DFT results

Q: What does r2SCAN+rVV10 give for the reaction GaCH3(g) + H* → GaH(CH3)* (insertion in a surface bond) at a surface Ge atom on H-passivated Ge(110) (surface cell area 1.36 nm²)?
A: The length of the new Ga-Ge bond in the product is 2.47 Å and the length of the new Ga-H bond in the product is 1.55 Å.